Crystal; Symmetry; Case; Method; IP [eV]
zinc tin trioxide; No. 12; (001) surface plane, t_film = 11.6 Å; PBE; 7.70
PtZrSi; No. 216; (110) surface plane, t_film = 10.8 Å; PBE; 3.86